Relaxed structures from a DFT study of N on C's site at the C core of the Frank partial of vacancy type in SiC (P63mc)

They can include metastable forms and reference structures, such as a clean host or a free molecule. Learned potentials proposed many of the starting structures, and made any amorphous part.

The defect in the dipole's cell (C359NSi360, net moment 1 μB), relaxed in r2SCAN:
720
Lattice="15.9459 -19.0004 0.0069 16.0182 19.0004 0.1043 0 0 12.3107" pbc="T T T"
Si 21.264 -10.884 0.046
Si 19.475 -8.434 0.049
C 14.201 -6.492 0.048
C 10.743 -3.75 0.041
C 21.254 -8.996 0.053
Si 24.8 -8.042 0.065
C 19.484 -6.547 0.071
Si 15.987 -5.932 0.066
Si 21.239 -5.866 0.074
C 16.038 -4.061 0.101
C 21.256 -4 0.094
Si 17.801 -3.438 0.108
Si 12.576 -3.346 0.088
C 17.881 -1.565 0.148
C 12.748 -1.522 0.149
Si 21.361 -0.913 0.15
C 8.987 2.851 0.136
Si 21.247 3.992 0.147
C 10.687 5.601 0.121
Si 7.115 5.748 0.071
C 16.01 5.928 0.124
C 21.275 5.853 0.107
Si 12.456 6.371 0.121
Si 17.77 6.572 0.116
C 7.126 7.655 0.067
C 12.468 8.25 0.099
C 17.769 8.465 0.092
Si 10.66 8.679 0.089
Si 15.992 9.078 0.092
C 10.664 10.561 0.067
Si 11.045 -0.903 0.225
Si 16.141 -0.938 0.155
C 16.126 0.928 0.191
Si 14.389 1.546 0.205
Si 19.539 1.551 0.221
C 14.294 3.406 0.163
C 19.492 3.422 0.156
Si 10.726 3.741 0.161
Si 16.032 4.055 0.153
C 11.02 0.881 0.32
C 21.276 0.916 0.303
Si 9.184 1 0.434
Si 6.316 0.275 1.226
C 4.461 -0.347 1.34
C 25.255 0.462 1.346
C 8.064 -3.265 1.418
C 2.628 -2.898 1.446
Si 4.457 -2.294 1.419
Si 0.78 0.325 1.425
C 16.775 -16.752 1.471
C 18.614 -14.198 1.522
C 13.23 -14.038 1.501
Si 15.029 -13.489 1.514
C 15.042 -11.571 1.543
C 9.73 -11.098 1.519
Si 13.286 -10.825 1.537
C 7.948 -8.384 1.502
Si 11.519 -8.154 1.539
C 6.183 -5.653 1.478
Si 7.992 -5.204 1.468
Si 24.23 -1.105 1.538
C 30.886 -0.306 1.538
Si 27.182 0.531 1.479
C 6.316 2.318 1.484
Si 2.656 2.88 1.472
Si 20.402 -13.513 1.551
C 20.4 -11.584 1.577
Si 18.607 -10.995 1.563
C 18.599 -9.096 1.582
C 13.269 -8.934 1.555
C 23.926 -8.747 1.602
Si 16.832 -8.458 1.577
Si 22.119 -8.305 1.597
C 16.848 -6.569 1.603
C 22.12 -6.437 1.61
C 11.527 -6.275 1.558
Si 18.613 -5.937 1.613
Si 13.346 -5.837 1.59
Si 23.868 -5.711 1.601
C 18.651 -4.064 1.641
C 13.407 -3.987 1.635
C 23.846 -3.891 1.598
Si 15.191 -3.421 1.647
Si 20.401 -3.405 1.641
Si 9.918 -3.08 1.593
Si 25.5 -2.977 1.593
C 29.109 -2.934 1.567
C 27.362 2.521 1.563
Si 29.183 3.026 1.576
Si 8.036 3.313 1.649
Si 23.875 3.802 1.578
C 8.026 5.224 1.624
C 23.931 5.648 1.589
Si 25.753 6.004 1.602
Si 20.414 6.511 1.644
C 9.797 7.982 1.631
Si 7.981 8.375 1.608
C 15.124 8.421 1.636
C 20.418 8.395 1.622
Si 23.995 8.725 1.609
Si 13.33 8.94 1.632
Si 18.656 9.08 1.626
C 13.32 10.84 1.609
C 18.644 10.98 1.608
Si 11.512 11.297 1.603
Si 22.211 11.427 1.603
Si 16.859 11.634 1.605
C 11.497 13.212 1.59
C 16.843 13.557 1.584
Si 13.218 14.087 1.582
Si 18.641 14.178 1.577
Si 14.97 16.754 1.555
C 15.29 -1.557 1.695
C 20.495 -1.544 1.682
N 10.341 -1.429 1.718
Si 13.563 -0.924 1.716
Si 18.736 -0.938 1.692
C 18.697 0.927 1.75
Si 16.959 1.56 1.729
C 11.677 3.319 1.709
C 16.896 3.437 1.695
C 22.091 3.361 1.69
Si 13.41 3.987 1.696
Si 18.641 4.056 1.69
C 13.372 5.839 1.665
C 18.64 5.933 1.659
Si 9.776 6.1 1.65
Si 15.125 6.535 1.659
C 13.565 0.921 1.752
Si 11.824 1.505 1.802
Si 22.166 1.516 1.881
C 8.398 0.317 2.108
C 7.18 -0.48 2.658
Si 24.476 1.276 2.832
Si 7.201 -2.479 2.906
Si 3.549 0.31 2.92
C 14.036 -16.692 3.006
Si 15.868 -16.098 3.016
C 15.91 -14.173 3.049
Si 12.38 -13.298 3.045
Si 8.849 -7.849 3.041
C 8.839 -5.95 3.023
Si 5.321 -4.933 3.009
C 5.359 -2.985 2.967
C 1.706 -0.323 2.956
C 28.055 -0.271 3.041
C 3.575 2.241 3.005
Si 5.389 2.921 3.032
Si 17.71 -13.555 3.065
C 17.717 -11.636 3.095
C 12.383 -11.385 3.071
Si 15.943 -10.97 3.088
Si 21.263 -10.883 3.125
Si 10.637 -10.57 3.061
C 15.938 -9.075 3.109
C 21.253 -8.995 3.131
C 10.602 -8.68 3.072
Si 14.181 -8.369 3.101
Si 19.475 -8.434 3.127
Si 24.799 -8.041 3.142
C 14.201 -6.492 3.127
C 19.484 -6.546 3.149
C 24.802 -6.17 3.139
Si 15.987 -5.932 3.145
Si 10.672 -5.593 3.106
Si 26.523 -5.27 3.135
Si 22.994 -3.317 3.136
C 26.494 -3.34 3.129
Si 28.158 -2.335 3.101
C 23.158 -1.42 3.11
Si 29.955 0.355 3.074
C 24.695 3.094 3.095
Si 26.541 3.325 3.112
C 5.377 4.881 3.086
C 26.599 5.247 3.136
Si 23.073 6.332 3.14
C 7.126 7.658 3.146
C 23.077 8.207 3.146
C 10.664 10.562 3.145
C 21.308 10.855 3.142
C 15.975 10.981 3.148
Si 14.175 11.551 3.144
Si 19.542 11.592 3.142
C 14.148 13.493 3.124
C 19.535 13.514 3.12
Si 15.929 14.188 3.119
C 15.901 16.117 3.097
Si 17.725 16.752 3.086
Si 21.239 -5.866 3.152
C 16.037 -4.062 3.181
C 21.257 -3.999 3.172
C 10.726 -3.742 3.165
Si 17.8 -3.438 3.186
Si 12.562 -3.342 3.184
C 17.88 -1.565 3.226
Si 16.14 -0.938 3.237
Si 21.361 -0.913 3.228
C 9.009 2.931 3.23
C 14.294 3.406 3.239
C 19.492 3.423 3.234
Si 10.739 3.768 3.238
Si 21.247 3.992 3.224
Si 16.032 4.055 3.23
C 10.695 5.618 3.198
Si 7.113 5.752 3.15
C 16.01 5.929 3.202
C 21.275 5.853 3.185
Si 12.46 6.378 3.199
Si 17.77 6.572 3.194
C 12.47 8.255 3.176
C 17.769 8.465 3.17
Si 10.66 8.681 3.167
Si 21.323 8.962 3.156
Si 15.992 9.078 3.17
C 12.705 -1.514 3.267
Si 10.979 -0.902 3.257
C 11.006 0.885 3.332
C 16.126 0.928 3.268
Si 14.389 1.546 3.28
Si 19.54 1.552 3.299
C 21.276 0.917 3.381
Si 9.197 1.095 3.517
Si 6.304 0.242 4.317
C 4.464 -0.353 4.436
C 25.256 0.462 4.424
C 16.775 -16.752 4.55
Si 7.972 -5.222 4.542
C 7.999 -3.314 4.489
C 2.627 -2.9 4.522
Si 4.455 -2.3 4.498
Si 0.78 0.324 4.505
C 18.614 -14.198 4.601
C 13.23 -14.038 4.579
Si 15.029 -13.489 4.592
Si 20.402 -13.513 4.631
C 15.042 -11.571 4.621
C 9.73 -11.099 4.596
Si 18.607 -10.995 4.641
Si 13.286 -10.825 4.614
C 13.269 -8.934 4.633
C 7.946 -8.385 4.58
Si 11.518 -8.155 4.619
C 11.529 -6.277 4.641
C 6.167 -5.669 4.556
C 29.109 -2.935 4.645
Si 24.23 -1.105 4.616
C 30.886 -0.307 4.616
Si 27.182 0.531 4.557
C 6.341 2.295 4.56
C 27.362 2.521 4.641
Si 2.657 2.88 4.551
Si 14.97 16.754 4.633
C 20.4 -11.585 4.656
C 18.6 -9.096 4.659
C 23.926 -8.747 4.681
Si 16.832 -8.458 4.655
Si 22.119 -8.305 4.675
C 16.849 -6.569 4.68
C 22.12 -6.437 4.688
Si 18.614 -5.937 4.691
Si 13.347 -5.837 4.67
Si 23.868 -5.711 4.679
C 18.652 -4.064 4.719
C 13.408 -3.989 4.716
C 23.847 -3.891 4.675
Si 15.191 -3.421 4.726
Si 20.401 -3.404 4.719
Si 9.818 -3.024 4.686
Si 25.5 -2.977 4.67
Si 29.183 3.026 4.654
Si 8.034 3.332 4.728
Si 23.875 3.802 4.655
C 8.021 5.235 4.709
C 23.931 5.648 4.667
C 13.37 5.835 4.742
C 18.64 5.933 4.736
Si 25.752 6.004 4.679
Si 9.776 6.1 4.73
Si 15.124 6.533 4.737
Si 20.414 6.511 4.721
C 9.797 7.983 4.711
Si 7.981 8.375 4.688
C 15.123 8.42 4.713
C 20.418 8.395 4.699
Si 23.994 8.725 4.687
Si 13.33 8.94 4.711
Si 18.656 9.08 4.703
C 13.321 10.84 4.688
C 18.644 10.979 4.684
Si 11.512 11.297 4.681
Si 22.204 11.42 4.681
Si 16.859 11.634 4.682
C 11.497 13.212 4.668
C 16.843 13.556 4.661
Si 13.218 14.086 4.66
Si 18.64 14.176 4.654
C 15.286 -1.557 4.774
C 20.495 -1.544 4.76
C 9.942 -1.186 4.836
Si 13.557 -0.923 4.797
Si 18.736 -0.937 4.77
C 13.558 0.92 4.823
C 18.696 0.928 4.827
Si 16.958 1.561 4.807
C 11.677 3.304 4.778
C 16.895 3.438 4.773
C 22.09 3.361 4.768
Si 13.408 3.981 4.773
Si 18.64 4.056 4.768
Si 11.812 1.485 4.863
Si 22.166 1.516 4.958
C 8.762 -0.071 5.117
C 7.269 -0.55 5.687
Si 24.476 1.276 5.91
C 5.344 -3 6.048
Si 7.178 -2.505 5.981
C 1.707 -0.324 6.037
Si 3.55 0.307 6.003
C 14.036 -16.692 6.084
Si 15.868 -16.098 6.094
C 15.91 -14.173 6.127
Si 17.71 -13.555 6.143
Si 12.38 -13.298 6.122
C 12.383 -11.385 6.148
Si 10.636 -10.571 6.139
C 10.601 -8.681 6.15
Si 8.849 -7.849 6.119
C 8.836 -5.949 6.098
Si 5.314 -4.944 6.087
C 28.055 -0.271 6.118
C 3.579 2.239 6.082
Si 5.399 2.913 6.11
C 17.716 -11.637 6.173
Si 15.942 -10.971 6.166
Si 21.263 -10.882 6.203
C 15.938 -9.076 6.186
C 21.253 -8.995 6.209
Si 14.182 -8.369 6.179
Si 19.475 -8.434 6.205
Si 24.8 -8.042 6.221
C 14.203 -6.492 6.205
C 19.485 -6.547 6.226
C 24.802 -6.171 6.217
Si 15.988 -5.932 6.223
Si 21.239 -5.866 6.23
Si 10.666 -5.575 6.173
Si 26.523 -5.27 6.213
C 21.257 -4 6.249
C 10.713 -3.71 6.223
Si 22.994 -3.317 6.213
C 26.495 -3.34 6.207
Si 28.158 -2.335 6.179
C 23.158 -1.42 6.187
Si 29.955 0.355 6.152
C 24.695 3.094 6.173
Si 26.541 3.325 6.19
C 5.378 4.875 6.163
C 26.599 5.247 6.214
Si 7.112 5.753 6.233
Si 23.073 6.332 6.217
C 7.125 7.659 6.228
C 23.076 8.206 6.224
C 17.769 8.464 6.247
Si 10.66 8.679 6.246
Si 21.322 8.959 6.234
Si 15.992 9.077 6.248
C 10.665 10.561 6.223
C 21.305 10.85 6.222
C 15.975 10.981 6.226
Si 14.176 11.551 6.222
Si 19.539 11.589 6.22
C 14.148 13.493 6.202
C 19.529 13.509 6.199
Si 15.929 14.188 6.197
C 15.902 16.117 6.175
Si 17.725 16.752 6.164
C 16.039 -4.062 6.258
Si 17.801 -3.438 6.264
Si 12.555 -3.341 6.256
C 17.878 -1.565 6.304
C 12.691 -1.515 6.334
Si 16.138 -0.937 6.313
Si 21.363 -0.913 6.305
C 16.121 0.929 6.344
C 8.985 2.859 6.285
C 14.292 3.406 6.317
C 19.492 3.423 6.311
Si 10.732 3.735 6.31
Si 21.247 3.992 6.302
Si 16.03 4.054 6.308
C 10.689 5.596 6.273
C 16.009 5.928 6.28
C 21.275 5.853 6.262
Si 12.457 6.37 6.276
Si 17.77 6.572 6.271
C 12.469 8.249 6.254
Si 10.976 -0.879 6.366
C 11.039 0.909 6.439
Si 14.382 1.546 6.356
Si 19.539 1.552 6.376
C 21.276 0.917 6.458
Si 9.218 1.013 6.556
Si 6.35 0.234 7.384
C 4.487 -0.355 7.505
C 25.255 0.462 7.501
C 16.777 -16.752 7.627
C 6.166 -5.672 7.633
Si 7.972 -5.223 7.619
C 7.999 -3.317 7.564
C 2.627 -2.9 7.602
Si 4.455 -2.303 7.577
Si 0.781 0.324 7.583
Si 27.182 0.531 7.634
C 6.344 2.286 7.641
Si 2.659 2.879 7.628
C 18.614 -14.199 7.678
C 13.23 -14.038 7.656
Si 15.028 -13.488 7.669
Si 20.402 -13.517 7.708
C 15.041 -11.571 7.698
C 20.4 -11.587 7.733
C 9.729 -11.1 7.674
Si 18.607 -10.996 7.719
Si 13.285 -10.824 7.692
C 18.6 -9.097 7.737
C 13.267 -8.933 7.709
Si 16.833 -8.459 7.732
C 7.946 -8.385 7.657
Si 11.516 -8.15 7.693
C 11.525 -6.268 7.711
Si 13.345 -5.836 7.744
Si 25.5 -2.977 7.748
C 29.109 -2.935 7.723
Si 24.23 -1.104 7.694
C 30.886 -0.307 7.694
C 27.361 2.521 7.718
Si 29.183 3.026 7.731
Si 23.875 3.801 7.733
C 23.931 5.648 7.744
C 11.498 13.212 7.746
C 16.842 13.556 7.74
Si 13.218 14.086 7.737
Si 18.639 14.175 7.733
Si 14.97 16.754 7.711
C 23.927 -8.749 7.759
Si 22.12 -8.306 7.752
C 16.85 -6.57 7.757
C 22.121 -6.438 7.766
Si 18.615 -5.938 7.768
Si 23.868 -5.712 7.757
C 18.653 -4.065 7.795
C 13.405 -3.987 7.788
C 23.847 -3.891 7.753
Si 15.189 -3.421 7.801
Si 20.402 -3.405 7.796
Si 9.82 -3.016 7.764
C 15.281 -1.556 7.847
C 20.497 -1.544 7.836
Si 18.738 -0.937 7.845
Si 8.035 3.303 7.798
C 22.09 3.361 7.845
Si 18.64 4.056 7.846
C 8.027 5.215 7.78
C 13.37 5.836 7.82
C 18.64 5.932 7.814
Si 25.752 6.003 7.757
Si 9.777 6.09 7.806
Si 15.124 6.533 7.815
Si 20.414 6.511 7.799
C 9.798 7.975 7.787
Si 7.983 8.373 7.766
C 15.123 8.42 7.791
C 20.418 8.393 7.778
Si 23.994 8.725 7.764
Si 13.329 8.938 7.788
Si 18.655 9.079 7.782
C 13.32 10.839 7.765
C 18.643 10.978 7.763
Si 11.512 11.296 7.759
Si 22.203 11.418 7.759
Si 16.859 11.633 7.761
Si 13.551 -0.921 7.871
C 13.565 0.921 7.907
C 18.695 0.928 7.904
Si 16.956 1.562 7.883
C 11.676 3.31 7.863
C 16.894 3.438 7.85
Si 13.407 3.984 7.852
C 9.95 -1.184 7.953
Si 11.824 1.495 7.959
Si 22.166 1.516 8.036
C 8.764 -0.074 8.206
C 7.28 -0.559 8.77
Si 24.475 1.276 8.988
C 5.347 -3.001 9.127
Si 7.182 -2.51 9.06
C 1.712 -0.323 9.111
Si 3.56 0.308 9.076
C 14.035 -16.692 9.161
Si 15.868 -16.097 9.17
C 15.91 -14.172 9.203
Si 17.709 -13.555 9.219
Si 12.38 -13.298 9.2
C 17.716 -11.636 9.25
C 12.383 -11.385 9.226
Si 15.942 -10.971 9.243
Si 10.636 -10.571 9.215
C 10.601 -8.681 9.225
Si 8.849 -7.849 9.196
C 8.837 -5.949 9.175
Si 10.667 -5.577 9.248
Si 5.315 -4.945 9.165
C 28.054 -0.27 9.196
Si 29.954 0.355 9.229
C 3.581 2.239 9.158
Si 5.399 2.909 9.188
C 5.379 4.873 9.239
Si 17.727 16.752 9.243
Si 21.265 -10.885 9.279
C 15.938 -9.076 9.263
C 21.255 -8.996 9.286
Si 14.182 -8.37 9.254
Si 19.476 -8.435 9.282
Si 24.8 -8.042 9.298
C 14.204 -6.494 9.279
C 19.485 -6.547 9.304
C 24.802 -6.171 9.295
Si 15.989 -5.933 9.298
Si 21.239 -5.866 9.308
Si 26.523 -5.27 9.291
C 16.041 -4.063 9.331
C 21.257 -4 9.327
C 10.717 -3.712 9.297
Si 17.803 -3.438 9.339
Si 12.558 -3.342 9.331
Si 22.994 -3.317 9.291
C 26.494 -3.34 9.284
Si 28.157 -2.335 9.256
C 23.158 -1.42 9.265
C 24.695 3.094 9.25
Si 26.541 3.325 9.267
C 26.599 5.247 9.292
Si 7.116 5.743 9.306
C 21.275 5.853 9.34
Si 23.073 6.332 9.295
Si 17.769 6.571 9.35
C 7.127 7.652 9.302
C 12.468 8.248 9.332
C 23.077 8.207 9.302
C 17.769 8.464 9.326
Si 10.66 8.677 9.322
Si 21.322 8.959 9.313
Si 15.991 9.077 9.326
C 10.664 10.56 9.3
C 21.305 10.85 9.301
C 15.975 10.981 9.304
Si 14.175 11.551 9.299
Si 19.539 11.589 9.298
C 14.148 13.493 9.28
C 19.53 13.509 9.277
Si 15.93 14.188 9.275
C 15.902 16.117 9.253
C 17.884 -1.565 9.377
C 12.698 -1.517 9.412
Si 16.145 -0.937 9.384
Si 21.362 -0.913 9.382
C 16.124 0.929 9.423
Si 14.385 1.548 9.437
C 8.985 2.855 9.364
C 14.291 3.407 9.396
C 19.491 3.423 9.389
Si 10.73 3.734 9.393
Si 21.247 3.992 9.38
Si 16.03 4.055 9.386
C 10.688 5.595 9.354
C 16.009 5.928 9.357
Si 12.456 6.369 9.355
Si 10.983 -0.883 9.471
C 11.04 0.905 9.531
C 21.276 0.917 9.536
Si 19.539 1.552 9.453
Si 9.221 1.013 9.643
Si 6.347 0.232 10.464
C 8.005 -3.318 10.644
C 4.486 -0.354 10.582
C 25.255 0.462 10.579
C 16.775 -16.752 10.702
C 13.23 -14.038 10.734
Si 15.029 -13.489 10.747
C 7.947 -8.384 10.735
C 6.168 -5.67 10.711
Si 7.974 -5.223 10.697
C 2.63 -2.899 10.68
Si 4.46 -2.302 10.656
Si 0.779 0.325 10.658
Si 27.182 0.531 10.712
C 6.342 2.288 10.722
Si 2.656 2.881 10.703
C 18.613 -14.197 10.754
Si 20.402 -13.513 10.782
C 15.042 -11.571 10.776
C 20.399 -11.585 10.808
C 9.73 -11.099 10.751
Si 18.607 -10.995 10.796
Si 13.287 -10.825 10.769
C 18.6 -9.096 10.814
C 13.27 -8.935 10.786
C 23.926 -8.749 10.836
Si 16.832 -8.458 10.81
Si 22.12 -8.306 10.83
Si 11.519 -8.156 10.768
C 16.848 -6.569 10.835
C 22.12 -6.438 10.843
C 11.531 -6.28 10.78
Si 18.614 -5.937 10.846
Si 13.349 -5.84 10.818
Si 23.868 -5.712 10.834
C 23.847 -3.891 10.831
Si 9.826 -3.027 10.844
Si 25.5 -2.977 10.826
C 29.109 -2.935 10.8
Si 24.23 -1.104 10.772
C 30.885 -0.306 10.77
C 27.362 2.521 10.796
Si 29.183 3.026 10.809
Si 23.875 3.802 10.811
C 23.931 5.648 10.822
Si 25.752 6.004 10.835
Si 7.982 8.373 10.842
Si 23.995 8.726 10.842
C 13.32 10.839 10.842
C 18.644 10.978 10.842
Si 11.512 11.296 10.836
Si 22.204 11.42 10.836
Si 16.859 11.634 10.839
C 11.497 13.212 10.823
C 16.843 13.556 10.818
Si 13.218 14.086 10.815
Si 18.641 14.176 10.812
Si 14.97 16.755 10.788
C 18.652 -4.064 10.873
C 13.415 -3.993 10.858
Si 15.196 -3.421 10.874
Si 20.401 -3.405 10.874
C 15.302 -1.557 10.916
C 20.495 -1.544 10.915
Si 13.58 -0.92 10.935
Si 18.736 -0.938 10.923
Si 8.036 3.301 10.88
C 11.674 3.305 10.949
C 16.895 3.437 10.928
C 22.09 3.361 10.923
Si 13.406 3.981 10.932
Si 18.64 4.056 10.923
C 8.027 5.214 10.858
C 13.369 5.834 10.898
C 18.64 5.933 10.892
Si 9.775 6.092 10.883
Si 15.124 6.533 10.893
Si 20.414 6.511 10.877
C 9.797 7.977 10.864
C 15.123 8.42 10.869
C 20.418 8.395 10.857
Si 13.329 8.938 10.866
Si 18.656 9.079 10.86
C 13.565 0.922 10.988
C 18.696 0.927 10.982
Si 16.958 1.561 10.962
C 9.957 -1.196 11.064
Si 11.816 1.488 11.053
Si 22.166 1.516 11.113
C 8.763 -0.087 11.301
C 7.274 -0.564 11.847
Si 7.195 -2.497 12.14
Si 3.548 0.311 12.149
Si 24.476 1.276 12.065
C 14.036 -16.692 12.238
Si 15.868 -16.097 12.248
Si 5.319 -4.938 12.243
C 5.356 -2.997 12.208
C 1.705 -0.322 12.185
C 3.575 2.243 12.233
C 15.91 -14.172 12.281
Si 17.71 -13.555 12.297
Si 12.38 -13.298 12.278
C 17.717 -11.636 12.328
C 12.383 -11.385 12.304
Si 15.942 -10.97 12.321
Si 10.637 -10.57 12.293
C 15.938 -9.075 12.341
C 10.603 -8.679 12.303
Si 14.181 -8.37 12.333
Si 8.849 -7.847 12.275
C 8.841 -5.947 12.254
Si 10.678 -5.598 12.316
Si 28.157 -2.335 12.334
C 23.157 -1.42 12.343
C 28.055 -0.27 12.273
Si 29.954 0.355 12.306
Si 5.389 2.925 12.263
C 24.695 3.094 12.328
Si 26.541 3.325 12.345
C 5.376 4.882 12.313
C 15.902 16.117 12.33
Si 17.725 16.753 12.319
C 24.802 -6.171 12.372
Si 26.523 -5.27 12.368
Si 22.994 -3.317 12.369
C 26.494 -3.34 12.362
C 26.599 5.247 12.369
Si 23.073 6.332 12.373
C 23.077 8.207 12.38
Si 21.323 8.962 12.391
C 21.308 10.854 12.38
C 15.975 10.981 12.381
Si 14.175 11.551 12.377
Si 19.541 11.591 12.376
C 14.148 13.493 12.357
C 19.534 13.512 12.355
Si 15.929 14.188 12.353
